First-principles data

Within MACE-MPA-0 (machine-learned potential), L10 CuNi (P4/mmm) is found to have an energy of mixing from Ni and Cu in the Fm-3m structure of 45.46 meV/atom.